crystal & symmetry & functional & result \\
\hline
Sc$_{2}$HfN$_{2}$ & R-3m & r²SCAN & Bader volume averaged over Sc sites 15.7 Å³; Bader volume averaged over Hf sites 11.2 Å³; Bader volume averaged over N sites 13.4 Å³ \\
Y$_{4}$CAsSe$_{2}$ & P2/m & r²SCAN & Bader volume averaged over Y sites 15.3 Å³; Bader volume averaged over C sites 23.3 Å³; Bader volume averaged over As sites 31.1 Å³; Bader volume averaged over Se sites 31.7 Å³ \\
La$_{4}$Zn$_{3}$Si & P4/mmm & r²SCAN & Bader volume averaged over La sites 25.1 Å³; Bader volume averaged over Zn sites 27.6 Å³; Bader volume averaged over Si sites 28.2 Å³ \\
promethium oxide & P-3m1 & r²SCAN & Bader volume averaged over Pm sites 16.1 Å³; Bader volume averaged over O sites 14.3 Å³ \\